Simulation summary

Crystal & Space group & Case & Method & Remark & Result \\
\hline
InGaZnO₄ (IGZO) & P2/m, no. 10 & P_O, Ga and Zn ordered in rows, charge -1, on the O site with 1 Zn at 1.98 Å and 3 In at 2.15 to 2.17 Å, atom: O with 2 Ga at 1.95 Å and 2 Zn at 2.00 to 2.07 Å, 4.2 Å from the defect & HSE06 ΔSCF on r²SCAN geometries & such values missed their lab check & O 1s XPS chemical shift vs. the equivalent site in the defect-free crystal -0.06 eV; O 1s XPS chemical shift vs. the mean of all oxygen sites in the defect-free crystal 0.21 eV \\
non-crystalline In–Ga–Zn oxide with [In]:[Ga]:[Zn] = 2:2:1 & - & O atom (of a hydroxyl; neighbours In at 2.16 Å (which has 5 O), In at 2.24 Å (6 O), In at 2.30 Å (6 O); H at 1.020 Å; 1.02 Å from the defect) at interstitial H (charge +1; as a hydroxyl; nearest metals In at 2.3 Å, In at 2.6 Å, In at 2.7 Å, In at 2.7 Å and Ga at 3.0 Å) & HSE06 ΔSCF on r²SCAN geometries & a learned potential made the glass; includes a lasting rearrangement of the glass; without the cell's charged background, about 0.2 eV higher per unit of positive charge & O 1s binding energy relative to the average for oxygen in the defect-free film 1.28 eV \\
overlayer of Al₂O₃ on (001)-oriented InP terminated by indium atoms & - & O atom (bonded to 3 Al at 1.78 to 1.94 Å; 6.0 Å into the amorphous Al2O3 from the interface) in a stack & r²SCAN ΔSCF on HSE06 geometries & atoms' shifts narrowly missed their lab check; one small model of the interface & O 1s core-level shift with respect to the mean binding energy in the a-Al₂O₃ interior 0.61 eV \\
amorphous In-Ga-Zn oxide (In:Ga:Zn = 4:2:3) & - & O atom (neighbours Ga at 1.89 Å (which has 5 O), Zn at 2.08 Å (5 O), In at 2.10 Å (6 O), In at 2.26 Å (6 O)), defect-free, quenched sample 4 & r²SCAN ΔSCF & not checked against measurements; a learned potential made the glass & O 1s binding energy relative to the average for oxygen in the defect-free film -0.43 eV \\
hydroxylated monoclinic HfO₂(-111) surface (2.3 terminal OH/nm², 2.3 bridging OH/nm²) & - & O atom (in C5H7O2; bonded to C, and to Hf of the surface; accepting an H bond from O; one of 2 alike) of reacted acetylacetone (enol) (split into C5H7O2 (on Hf) and H (on O)), surface concentration Γ = 0.76 nm⁻² & HSE06 ΔSCF on r²SCAN+rVV10 geometries & not checked against measurements; other products may be lower & O 1s core-electron binding energy (CEBE) shift referenced to O attached to C in an isolated Hacac molecule -0.49 eV \\
α-quartz SiO2 & P3221 & interstitial H next to interstitial H, charge 0, atom: O with 2 Si at 1.60 to 1.62 Å, 2.2 Å from the defect & r²SCAN ΔSCF & such values missed their lab check & binding-energy shift of the O 1s photoemission peak from its position in the defect-free material -0.10 eV; O 1s BE shift due to initial-state effects, relative to the perfect lattice -0.08 eV; final-state relaxation contribution to the O 1s BE shift from the perfect-lattice value -0.02 eV \\
non-crystalline In–Ga–Zn oxide with [In]:[Ga]:[Zn] = 1:1:4 & - & O atom (neighbours Zn at 1.90 Å (which has 3 O), Ga at 1.93 Å (5 O), In at 2.16 Å (4 O); 2.15 Å from the defect) at an O vacancy (charge +2; the missing O was bonded to 1 In and 3 Zn; nearest metals In at 1.6 Å, Zn at 2.5 Å, Zn at 2.5 Å, Zn at 2.7 Å and Ga at 3.0 Å) & HSE06 ΔSCF on r²SCAN geometries & not checked against measurements; a learned potential made the glass; without the cell's charged background, about 0.2 eV higher per unit of positive charge & O 1s binding energy relative to the average for oxygen in the defect-free film 0.39 eV \\
amorphous In-Ga oxide (In:Ga = 1:1) & - & O atom (neighbours Ga at 1.86 Å (which has 4 O), Ga at 1.90 Å (4 O), Ga at 1.92 Å (4 O); 2.61 Å from the defect) at an O vacancy (charge 0; the missing O was bonded to 2 In and 1 Ga; nearest metals In at 1.6 Å, In at 1.8 Å, Ga at 2.2 Å, Ga at 3.6 Å and Ga at 3.7 Å) & HSE06 ΔSCF on r²SCAN geometries & not checked against measurements; a learned potential made the glass & O 1s binding energy relative to the average for oxygen in the defect-free film 1.23 eV \\